{"formula": "GaTlSe₂", "sg": "I4/mcm", "xc": "DFT (PBEsol)", "density [g cm⁻³]": 7.097, "mean NN distance [angstrom]": 2.629, "cell length a [angstrom]": 7.955, "c [angstrom]": 6.390, "mean Se–neighbor distance (2 nearest neighbors) [angstrom]": 2.440, "experiment": "density = 6.72 g/cm³ (TlSe type, high-pressure form II, directly measured density), a = 8.053, c = 6.417 Å (TlSe type, high-pressure form II, X-ray diffraction)"}
{"formula": "1T-HfSe₂", "sg": "P3̄m1", "case": "2D form, 1 layer", "xc": "PBE+D3(BJ)", "electron affinity χ [eV]": 4.95}
{"formula": "ZnHgCd₃Se₅", "sg": "Cm", "xc": "PET-OMat-S (machine-learned potential)", "formation energy from the elements [eV per atom]": -0.54}
{"formula": "monoclinic Cu₂GeS₃", "sg": "Cc", "case": "(010) surface, 16.7 Å film", "xc": "DFT (PBEsol)", "mean NN distance [angstrom]": 2.240, "vertical distance between the film's topmost and bottommost nuclei [angstrom]": 15.40, "shortest nearest-neighbor distance [angstrom]": 2.196}
{"formula": "Pt₃Cs₂S₂Se₂", "sg": "Fmm2", "case": "(110) surface, 5.6 Å film", "xc": "PBE0@PBE", "remark": "doubtful: the step to a band edge, which was taken from another method's bands, may not hold here", "theoretical Eg (direct) [eV]": 1.767}
{"formula": "MnP", "sg": "Pnma", "case": "neutral Mn-on-P antisite, 32-atom cell, P-rich", "xc": "PET-OMat-S (machine-learned potential)", "formation enthalpy [eV]": 3.84}
{"formula": "Al₂GaInP₄", "sg": "P3m1", "case": "point defect Va(P)× (next to 3 Al and 1 Ga), 32-atom cell", "xc": "DFT (PBEsol)", "remark": "doubtful: the moment doesn't fit the electron count, so bands are partly filled on this k-mesh", "net μ_spin per cell [μB]": 0.668, "largest local spin magnetic moment μ_spin [μB]": 0.041}
{"formula": "Ni₂₀Fe₃B₆", "sg": "Fm3̄m", "case": "point defect Pt(Ni) (3-fold site), 1 in 20", "xc": "DFT (PBE)", "remark": "doubtful: the average over energy may be far from the value at the Fermi level itself, and can even change the other way", "electronic density of states near the Fermi level (within about 0.4 eV) [states/eV per atom]": 0.795, "near-EF spin polarization [%]": -26.96}